With r2SCAN, we obtain for the (0001) surface of Li3Cu2Zn4 (space group P-3m1) an E_surf of 0.79 J/m^2. With r2SCAN+rVV10, we obtain for the (100) surface of Bi2OI4 (space group #2) an E_surf of 0.12 J/m^2. Calculations on the (0001) surface of Ag4Cs7 (space group #164) with r2SCAN yield an E_surf of 0.05 J/m^2. With r2SCAN+rVV10, we obtain for the (13-41) surface of caesium iodate (CsIO3) (space group #160) an E_surf of 0.44 J/m^2. With PBEsol, we obtain for the (100) surface of lanthanum monoxide (LaO) (space group #225) an E_surf of 0.90 J/m^2. With r2SCAN, we obtain for the (101) surface of Li4AgAuSb2 (space group P-4m2) an E_surf of 0.47 J/m^2. With PBEsol, we obtain for the (0001) surface of Re2Cr3C4 (space group #160) (treated as non-magnetic) an E_surf of 3.36 J/m^2. With r2SCAN, we obtain for the (110) surface of Ni3BaP7 (space group #44) (treated as non-magnetic) (remark: perhaps lowered by a distortion) an E_surf of 0.26 J/m^2.